Calculated properties

When an isolated pair of neutral Ge and Ba atoms (lowest electronic state found, classical scattering by the repulsive part of the potential, by centre-of-mass energy) is calculated with scalar-relativistic MP2 (remark: not checked against measurements), the momentum-transport cross section for collisions at 100 eV is 5.11 Å², the momentum-transport cross section for collisions at 300 eV is 3.13 Å², the momentum-transport cross section for collisions at 1000 eV is 1.72 Å² and the momentum-transport cross section for collisions at 3000 eV is 0.903 Å². When interstitial hydrogen in amorphous gallium zinc oxide (Ga:Zn = 1:1) (162-atom sample no. 4) is calculated with HSE06 (relaxed in HSE06) + transition-state theory with r2SCAN prefactors (remark: a learned potential made the glass; the activation energy is too high, to judge by measurements), the base-10 logarithm of the defect diffusivity in cm²/s at 100 °C, Fermi energy at the conduction band edge, with trapping at charge -1 is -17.7, the base-10 logarithm of the defect diffusivity in cm²/s at 200 °C, Fermi energy at the conduction band edge, with trapping at charge -1 is -14.3, the base-10 logarithm of the defect diffusivity in cm²/s at 300 °C, Fermi energy at the conduction band edge, with trapping at charge -1 is -12.0 and the base-10 logarithm of the defect diffusivity in cm²/s at 400 °C, Fermi energy at the conduction band edge, with trapping at charge -1 is -10.5. We ran rev-vdW-DF2//r2SCAN+rVV10 on the reaction CoCp(CO)2 → Co(CO)2* + C5H5* (CoCp(CO)2 = dicarbonyl(cyclopentadienyl)cobalt) on clean TiN(100) (1.16 nm² cell) (remark: r2SCAN+rVV10 missed its lab check on barriers; a higher saddle may lie on the way; a lower path may exist; the saddle may be that of another motion) and found that its ETS − E(separated reactants) is -0.64 eV. We ran binary-encounter-Bethe (BEB) theory on Hartree-Fock orbitals with an ωB97M-V threshold on gaseous Mg(NMe2)(OH) (name: (dimethylamido)(hydroxo)magnesium) (remark: not checked against measurements) and found that its σ_ion (total, electron impact, 50 eV) is 11.9 Å², its σ_ion (total, electron impact, 70 eV) is 12.6 Å², its σ_ion (total, electron impact, 100 eV) is 12.2 Å², its σ_ion (total, electron impact, 200 eV) is 9.74 Å², its σ_ion (total, electron impact, 500 eV) is 5.73 Å² and its σ_ion (total, electron impact, 1000 eV) is 3.47 Å². We ran ωB97M-V//ωB97X-D3(BJ) on dissociative electron ionisation of an isolated SiF₂ClI molecule giving neutral SiF₂Cl, I⁺ and 2 outgoing electrons (remark: not checked against measurements) and found that its reaction threshold energy from thermochemistry at 0 K is 13.61 eV. When vacancy-compensated Na-substituted B1-Zn₀.₆₇Mg₀.₃₃O (dopant cation fraction 4.17%, 2.08% of O sites empty) (stress-free, one quasi-random Zn30Mg16Na2O47 cell) is calculated with GGA-PBEsol (remark: the same calculation in r2SCAN+rVV10 missed its lab check), the relative energy (wurtzite phase = 0) is 37.2 meV per formula unit. When the reaction N-H* + MoO2Cl2 → N-MoO2Cl* + HCl at a full inhibitor layer of butyltrihydroxysilane (bound by Si(nBu)(OH)3 + NH2* → SiC4H11O3* + NH3; 3.4 per nm²), less one molecule per cell, on amorphous Si₃N₄ with 4.3×10¹⁴ cm⁻² NH₂ and 4.3×10¹⁴ cm⁻² NH (1.16 nm² cell, gas at 10 Pa) is calculated with transition-state theory on r2SCAN+rVV10 (remark: not checked against measurements; an unconfirmed saddle; its edge-sharing tetrahedra may be unusually reactive; one patch of a glass that a learned potential made; the reference layer relaxed to a lower form; the slab has a lower form; with estimated vibrations), the Arrhenius activation energy for reaction from the adsorbed state (400 °C) is 0.31 eV, the log10 of the prefactor of the reaction from the adsorbed state in s⁻¹ at 400 °C is 13.2, the log10 of the rate constant from the adsorbed state in s⁻¹ at 400 °C is 10.9 and the decadic logarithm of the reaction probability per incident molecule at 400 °C is -1.8. We ran r²SCAN on an O atom (bonded to 3 In and 1 Ga at 1.92 to 2.43 Å) in amorphous indium gallium zinc oxide with an atomic ratio of In:Ga:Zn = 10:1:1 (defect-free, quenched sample 2) (remark: such values missed their lab check; a learned potential made the glass) and found that its ¹⁷O quadrupolar coupling constant C_Q is 2.30 MHz and its ηQ is 0.09. When the reaction Rh(CH2CHCHCH2)(Cp)* → Rh(CH2CHCCH2)(Cp)* + H* on Rh(111) is calculated with RPBE//rev-vdW-DF2 (remark: this method puts whole depositions too far uphill), the ΔE of reaction with adsorbates at infinite separation is -0.62 eV. We ran r2SCAN+rVV10 on the band of the bend of SiH bonded to three Si (2 modes per cell) at the reacting site before the step Si-H* + SiMe3(NMe2) → Si-SiMe3* + HNMe2 on H-saturated Si(100)-2×1 (two H per dimer, one on each Si) (1.2 nm² cell) and found that its harmonic vibrational frequency (intensity-weighted average) is 619 cm-1 and its harmonic freq. (deuterated, H → D) is 458 cm-1. When Y incorporated on the Hf sublattice in monoclinic HZO in No. 7 (net spin 1 μB at charge 0 and 0 μB at charge -1) is calculated with HSE (remark: the same atoms are lower as another defect; the host also self-traps holes; from an extrapolated curve; such barriers missed their lab check, and real ones can be far lower), the classical hole capture barrier at charge -1 from the configuration coordinate diagram is 0.06 eV and the Marcus activation energy for hole capture by the defect in charge state -1 is 0.08 eV. When an antiparallel bilayer of CdI2-type CaCl2 on InSe in AbbA CbA stacking (sites lettered from the bottom, anions in capitals, strained to a common lattice) is calculated with rev-vdW-DF2 (remark: not checked against measurements), the valence band maximum with respect to the top-surface vacuum level is -6.005 eV and the E_CBM − E_vac (top side) is -4.549 eV. We ran PBE0-D3(BJ)//ωB97X-D3(BJ) on the dissociation of GeCl₂I₂ into GeCl₂I and I in the gas phase (remark: not checked against measurements) and found that its bond dissociation energy (BDE) at 0 K is 2.42 eV. When single H adsorbate per surface cell on the (110) surface of CsCl-type OsAl (102 Å² surface cell) is calculated with r2SCAN + Boltzmann transport (remark: this method missed its lab check on pure metals; the bare face reconstructs in this cell), the drift-momentum loss fraction 1 − p on electron scattering (specular = 0) is 0.642, the ⟨Δρ·d⟩ per surface, average over current directions, thick film is 7.03 μΩ cm nm, the thickness-normalized surface resistivity contribution, Δρ·t per surface, thick film, [001] current direction is 3.07 μΩ cm nm, the thickness-normalized surface resistivity contribution, Δρ·t per surface, thick film, [11̄0] current direction is 10.98 μΩ cm nm, the diffuse-scattering cross-section of a single defect is 6.5 Å² and the rise in ρd above the clean-surface value, normalised to one defect per nm² is 0.71 μΩ cm nm. When an N atom (in C8H20N2Si; bonded to 2 C and Si) of reacted SiH2(NEt2)2 (split into C8H20N2Si (on Ru) and 2 × H (on Ru)) on uncovered (0001) face of ruthenium (coverage 0.63 per nm²) is calculated with r2SCAN ΔSCF on r2SCAN+rVV10 geometries (remark: its lab check passed, but had no case like this; other products may be lower), the N 1s core-level binding energy (CLBE, Fermi-level reference, aligned to one measured peak) is 398.08 eV. When Ir(CH₂CHCH₂)(CO)₃* → Ir(CH₂CHCH₂)(CO)₂* + CO* on Ir(111) is calculated with optB88-vdW//rev-vdW-DF2 (remark: this method puts whole depositions too far uphill; a bond is so stretched that an adsorbate may be little more than its pieces; a ligand is bound by another atom than usual), the ΔE of reaction with adsorbates at infinite separation is -0.81 eV. When ZrCl4 adsorbed on OH-terminated amorphous SiO₂ (4.1 OH nm⁻²) (1.45 nm² cell) is calculated with rev-vdW-DF2//r2SCAN+rVV10 (remark: not checked against measurements; one patch of a glass that a learned potential made; the slab has a lower form), the molecular adsorption energy (negative if bound) is -1.04 eV. We ran LAK with a full core hole on r2SCAN geometries on an O atom (of a hydroxyl; neighbours Ga at 1.89 Å (which has 4 O), Ga at 1.89 Å (4 O); H at 1.005 Å; 1.0 Å from the defect) at interstitial H (charge +1; as a hydroxyl; nearest metals Ga at 2.4 Å, Zn at 2.6 Å, Ga at 2.6 Å, Ga at 3.1 Å and Zn at 3.1 Å) in amorphous form of InGaZnO₄ (1 eV broadening, energy scale calibrated to ZnO's measured peak) (remark: such values missed their lab check; a learned potential made the glass) and found that its E_onset (O K-edge, σ = 0.25 Mb) is 534.37 eV, its O K-edge XAS centroid (528–548 eV) is 539.72 eV, its location of the 1st of 3 maxima in the O K-edge absorption cross-section is 536.4 eV, its E_peak (O K-edge XAS, 2nd of 3 peaks) is 539.5 eV and its photon energy at the 3rd of 3 O K-edge absorption maxima is 545.2 eV. When the gas-phase reaction Mo(C6H6)(CO)3 → Mo(C6H6)(CO)2 + CO is calculated with CCSD(T)//PBE0-D3(BJ), the DH_298 (bond dissociation enthalpy) is 209.3 kJ/mol. When diffusion of interstitial Be in ferroelectric orthorhombic hafnium oxide (path: the lowest for long-range travel along one line, charge +2) is calculated with HSE (remark: not checked against measurements), the migration barrier is 0.90 eV, the migration volume ΔVm = ∂Em/∂P is -0.4 Å3, the strain derivative of the migration barrier for biaxial strain in the (001) plane (tensile positive) is 12 meV/% and the change in migration barrier per unit tensile strain, uniaxial stress along [100] is 15 meV/%. We ran HSE06 on r2SCAN geometries on a Zn atom (bonded to 4 O at 1.93 to 2.11 Å) in amorphous indium gallium zinc oxide with an atomic ratio of In:Ga:Zn = 1:1:2 (defect-free, quenched sample 1) (remark: such values missed their lab check; a learned potential made the glass) and found that its ⁶⁷Zn quadrupole coupling C_Q (eQV_zz/h) is 32.1 MHz. When SiI₃CH₂CHCH₂ adspecies on the Si termination of NiSi₂(111) is calculated with detailed balance with unit sticking on rev-vdW-DF2 (remark: this method missed its lab check on binding energies), the log10(k_des/s⁻¹) at 200 °C is 6.6, the log10(k_des/s⁻¹) at 300 °C is 8.9 and the log10(k_des/s⁻¹) at 400 °C is 10.5. When the reaction [C5H9O2]* + MoO2Cl2 → Cl* + [C5H9O2]MoO2Cl* at a full inhibitor layer of pivalic acid (bound by tBuCOOH + OH* → C5H9O2* + H2O; 3.6 per nm²) on OH-terminated amorphous Al₂O₃ (7.2 OH nm⁻²) (1.11 nm² cell, gas at 10 Pa) is calculated with transition-state theory on rev-vdW-DF2//r2SCAN+rVV10 (remark: not checked against measurements; a higher saddle may lie on the way; an unconfirmed saddle; one patch of a glass that a learned potential made; the slab has a lower form; with estimated vibrations), the Arrhenius activation energy for reaction from the adsorbed state (400 °C) is 2.42 eV, the log10 of the rate constant from the adsorbed state in s⁻¹ at 400 °C is -5.8, the log10 of the rate constant of the reverse reaction in s⁻¹ at 400 °C is 3.9 and the base-10 logarithm of the per-site forward rate in s⁻¹ at 400 °C, assuming no reverse reaction is -17.1. We ran PBEsol + Boltzmann transport on cubic InHfCu₂ in No. 225 (remark: the same calculation in r2SCAN missed its lab check) and found that its electron mean free path λ at 295 K, from the ρλ product and the phonon-limited resistivity is 9.67 nm and its current-weighted average mean free path of electrons at 295 K is 9.85 nm.